rhombohedral Bi2Te3 (R-3m), N on Te's site, on the 6c site with 3 Bi + 2 Te neighbours at a mean 3.36 Å, with the pure elements as reservoirs by DFT-HSE06 (remark: not checked against measurements) -> formation energy with Fermi level in mid gap 2.93 eV, most stable charge with Fermi level in mid gap -1 e, formation energy with Fermi level at valence band top (charge -1) 3.36 eV
Al2SbAs (P-4m2), P on Al's site, an ordered alloy, with the pure elements as reservoirs by r²SCAN+rVV10 with HSE06 band edges (remark: not checked against measurements) -> formation energy with Fermi level in mid gap 2.32 eV, most stable charge with Fermi level in mid gap 1 e
GaAl₃P₄ (P-43m), Ge incorporated on the P sublattice, an ordered alloy, with the pure elements as reservoirs by r²SCAN with HSE06 band edges (remark: not checked against measurements) -> formation energy with Fermi level in mid gap 2.23 eV, most stable charge with Fermi level in mid gap -1 e
zinc-blende AlP, Nb incorporated on the Al sublattice, with the pure elements as reservoirs by rev-vdW-DF2 with HSE06 band edges (remark: not checked against measurements) -> formation energy with Fermi level in mid gap 2.39 eV, most stable charge with Fermi level in mid gap 1 e
rhombohedral BaTiO₃ (R3m), Be incorporated on the Ba sublattice, with the pure elements as reservoirs by DFT-HSE06 (remark: not checked against measurements) -> formation energy with Fermi level in mid gap 3.21 eV, most stable charge with Fermi level in mid gap 0.00 e, formation energy with Fermi level at valence band top (charge +2) 1.03 eV, formation energy with Fermi level at valence band top (charge 0) 3.21 eV
MgZnSe2 (P-4m2), Na on Zn's site, an ordered alloy, with the pure elements as reservoirs by DFT-HSE06 (remark: a lower state may be missing; not checked against measurements) -> formation energy with Fermi level in mid gap 0.53 eV, most stable charge with Fermi level in mid gap -1 e, formation energy with Fermi level at valence band top (charge -1) 2.00 eV
MgZn₃Se₄ (P-43m), Hf incorporated on the Mg sublattice, an ordered alloy, with the pure elements as reservoirs by rev-vdW-DF2 with HSE06 band edges (remark: not checked against measurements) -> formation energy with Fermi level in mid gap 1.10 eV, most stable charge with Fermi level in mid gap 2 e
rhombohedral MoS₂, Au incorporated on the Mo sublattice, with the pure elements as reservoirs by rev-vdW-DF2 with HSE06 band edges (remark: not checked against measurements) -> formation energy with Fermi level in mid gap 6.85 eV, most stable charge with Fermi level in mid gap -1 e
Ge₄Se₃S (P-1), Gd incorporated on the Ge sublattice, an ordered alloy, on the 2i site with 1 S + 2 Se neighbours at a mean 2.53 Å, with the pure elements as reservoirs by DFT-HSE06 (remark: the guest's 4f shell is frozen; not checked against measurements) -> formation energy with Fermi level in mid gap -3.83 eV, most stable charge with Fermi level in mid gap 1 e, formation energy with Fermi level at valence band top (charge +1) -4.57 eV
Al₄Sb₃As (P-43m), interstitial F atom, an ordered alloy, with the pure elements as reservoirs by rev-vdW-DF2 with HSE06 band edges (remark: a lower state may be missing; not checked against measurements) -> formation energy with Fermi level in mid gap -3.31 eV, most stable charge with Fermi level in mid gap -1 e
luzonite Ga₃AlAs₄ (P-43m), Sc incorporated on the Al sublattice, an ordered alloy, with the pure elements as reservoirs by r²SCAN with HSE06 band edges (remark: not checked against measurements) -> formation energy with Fermi level in mid gap -0.30 eV, most stable charge with Fermi level in mid gap 0.00 e
MgZnO2 (Pmc21), Bi on Mg's site, an ordered alloy, with the pure elements as reservoirs by DFT-HSE06 (remark: not checked against measurements) -> formation energy with Fermi level in mid gap 4.28 eV, most stable charge with Fermi level in mid gap 1 e, formation energy with Fermi level at valence band top (charge +1) 2.34 eV